compound  symmetry  case  functional  remark  Em along [001] (no ZPE) [eV]  Em along [001] (incl. r2SCAN ZPE) [eV]
Ti5Si3  P6_3/mcm  B diffusing interstitially  RPBE on rescaled r²SCAN geometries  not checked against measurements  2.73  2.70
RuO2  P4_2/mnm  He diffusing interstitially  PBEsol on rescaled r²SCAN geometries  not checked against measurements; run without spin, though r2SCAN would give the crystal moments  0.07  0.06
TaN  P-6m2  Ar migration by the interstitial mechanism, at rest Ar takes a site of N and pushes that atom out  RPBE on rescaled r²SCAN geometries  not checked against measurements; the small cell strains the interstitial, raising its energy; a lower, broken-up form of the interstitial isn't counted; the small cell strains the saddle, raising its energy; a lower path may have been missed; reaching this path from the most stable site may cost more  2.37  2.36